DFT results

formula & symmetry & method & result \\
\hline
Ga$_5$AgS$_8$ & No. 111 & r2SCAN & nearest neighbours (Ga–S) 2.25 Å; nearest neighbours (Ag–S) 2.54 Å \\
LuRbSe$_2$ & No. 166 & r2SCAN+rVV10 & nearest neighbours (Lu–Se) 2.83 Å; nearest neighbours (Rb–Se) 3.38 Å \\
Sr3CaO4 & Pm-3m & r2SCAN & nearest neighbours (Ca–O) 2.54 Å; nearest neighbours (Sr–O) 2.54 Å \\
NaH$_4$PO$_8$S & No. 4 & r2SCAN+rVV10 & nearest neighbours (H–O) 1.00 Å; nearest neighbours (S–O) 1.45 Å; nearest neighbours (P–O) 1.51 Å; nearest neighbours (Na–O) 2.32 Å \\
MoSr$_2$O$_4$ & No. 61 & r2SCAN+U & nearest neighbours (Mo–O) 1.98 Å; nearest neighbours (Sr–O) 2.43 Å \\
Ta$_2$Y$_3$N$_6$ & No. 139 & r2SCAN & nearest neighbours (Ta–N) 1.93 Å; nearest neighbours (Y–N) 2.24 Å \\
ZnCu$_2$SiTe$_2$Se$_2$ & No. 42 & r2SCAN & nearest neighbours (Si–Se) 2.34 Å; nearest neighbours (Cu–Se) 2.41 Å; nearest neighbours (Si–Te) 2.52 Å; nearest neighbours (Zn–Se) 2.54 Å \\
Ba3FeSbO7 & I4mm & r2SCAN+U & nearest neighbours (Sb–O) 1.91 Å; nearest neighbours (Fe–O) 1.96 Å; nearest neighbours (Ba–O) 2.58 Å \\
tetragonal tungsten bronze Ta$_5$Ba$_3$O$_{15}$ & - & r2SCAN & nearest neighbours (Ta–O) 1.96 Å; nearest neighbours (Ba–O) 2.80 Å \\
Sn$_3$Mg$_2$O$_8$ & No. 186 & r2SCAN & nearest neighbours (Mg–O) 2.02 Å; nearest neighbours (Sn–O) 2.04 Å \\
Al$_2$Ag$_2$SeS$_3$ & No. 5 & r2SCAN & nearest neighbours (Al–S) 2.26 Å; nearest neighbours (Al–Se) 2.38 Å; nearest neighbours (Ag–S) 2.56 Å \\
TiHf$_3$O$_8$ & No. 121 & r2SCAN & nearest neighbours (Ti–O) 1.85 Å; nearest neighbours (Hf–O) 2.04 Å \\